Compound & Symmetry & Method & Result \\
\hline
copper palladium silicide Cu2PdSi & I-4m2 & r2SCAN meta-GGA & copper 3d occupation number per atom 9.7; Cu 3d-band center vs. E_F (occupied states) -3.29 eV; palladium 4d occupation number per atom 9.4; Pd 4d-band center vs. E_F (occupied states) -3.97 eV; silicon 3p occupation number per atom 3.2; Si 3p-band center vs. E_F (occupied states) -4.44 eV \\
Sc2AsSe & P6_3/mmc & r2SCAN meta-GGA & scandium 3d occupation number per atom 1.9; Sc 3d-band center vs. E_F (occupied states) -3.05 eV; arsenic 4s occupation number per atom 1.6; As 4s-band center vs. E_F (occupied states) -11.58 eV; arsenic 4p occupation number per atom 4.1; As 4p-band center vs. E_F (occupied states) -3.43 eV \\
Cs3Pb2Cl4F3 & Imm2 & r2SCAN+rVV10 & cesium 5p occupation number per atom 6.0; normalized first moment of the occupied Cs 5p projected density of states about the VBM -7.29 eV; lead 6s occupation number per atom 1.9; normalized first moment of the occupied Pb 6s projected density of states about the VBM -5.82 eV; lead 6p occupation number per atom 0.8; normalized first moment of the occupied Pb 6p projected density of states about the VBM -3.59 eV \\
Fe-Pd-Ga compound FePd8Ga2 & C2/m & r2SCAN meta-GGA & iron 3d occupation number per atom 6.3; Fe 3d-band center vs. E_F (occupied states) -3.93 eV; palladium 4d occupation number per atom 9.3; Pd 4d-band center vs. E_F (occupied states) -2.86 eV; gallium 4s occupation number per atom 1.1; Ga 4s-band center vs. E_F (occupied states) -7.17 eV \\
indium vanadium fluoride In3VF6 & Pnnm & r2SCAN+U & indium 5s occupation number per atom 1.6; normalized first moment of the occupied In 5s projected density of states about the VBM -2.63 eV; indium 5p occupation number per atom 0.7; normalized first moment of the occupied In 5p projected density of states about the VBM -3.63 eV; vanadium 3d occupation number per atom 2.9; normalized first moment of the occupied V 3d projected density of states about the VBM -2.81 eV \\
Sc10Sb3As3 & P-62m & r2SCAN meta-GGA & scandium 3d occupation number per atom 2.0; Sc 3d-band center vs. E_F (occupied states) -1.84 eV; antimony 5s occupation number per atom 1.5; Sb 5s-band center vs. E_F (occupied states) -10.35 eV; antimony 5p occupation number per atom 3.9; Sb 5p-band center vs. E_F (occupied states) -3.63 eV \\
sodium uranium molybdenum oxide Na6U2Mo4O21 & P-1 & r2SCAN meta-GGA & uranium 6d occupation number per atom 1.7; normalized first moment of the occupied U 6d projected density of states about the VBM -3.35 eV; uranium 5f occupation number per atom 2.5; normalized first moment of the occupied U 5f projected density of states about the VBM -1.78 eV; molybdenum 4d occupation number per atom 3.4; normalized first moment of the occupied Mo 4d projected density of states about the VBM -3.84 eV \\
sodalite-type Sr4Al6O12Te & - & r2SCAN meta-GGA & aluminum 3p occupation number per atom 0.7; normalized first moment of the occupied Al 3p projected density of states about the VBM -4.02 eV; oxygen 2p occupation number per atom 5.3; normalized first moment of the occupied O 2p projected density of states about the VBM -3.11 eV; tellurium 5s occupation number per atom 1.9; normalized first moment of the occupied Te 5s projected density of states about the VBM -8.56 eV \\
HfZrTiPd4As4 & Pm & r2SCAN meta-GGA & hafnium 5d occupation number per atom 3.0; Hf 5d-band center vs. E_F (occupied states) -3.15 eV; zirconium 4d occupation number per atom 3.1; Zr 4d-band center vs. E_F (occupied states) -3.02 eV; titanium 3d occupation number per atom 2.8; Ti 3d-band center vs. E_F (occupied states) -2.20 eV \\
Ba10Ta10O21N9 & Pmmm & r2SCAN meta-GGA & barium 5p occupation number per atom 5.9; Ba 5p-band center vs. E_F (occupied states) -12.71 eV; tantalum 5d occupation number per atom 2.5; Ta 5d-band center vs. E_F (occupied states) -5.23 eV; oxygen 2p occupation number per atom 5.0; O 2p-band center vs. E_F (occupied states) -5.11 eV \\
lanthanum palladium fluoride LaPd2F11 & I4/mcm & r2SCAN meta-GGA & lanthanum 5d occupation number per atom 0.8; normalized first moment of the occupied La 5d projected density of states about the VBM -3.72 eV; lanthanum 4f occupation number per atom 0.2; normalized first moment of the occupied La 4f projected density of states about the VBM -2.95 eV; palladium 4d occupation number per atom 7.5; normalized first moment of the occupied Pd 4d projected density of states about the VBM -3.56 eV \\
C18H14Cl4CuN4O10 & P-1 & r2SCAN+rVV10 & copper 3d occupation number per atom 9.2; normalized first moment of the occupied Cu 3d projected density of states about the VBM -2.32 eV; carbon 2p occupation number per atom 2.3; normalized first moment of the occupied C 2p projected density of states about the VBM -5.86 eV; oxygen 2p occupation number per atom 4.7; normalized first moment of the occupied O 2p projected density of states about the VBM -4.35 eV \\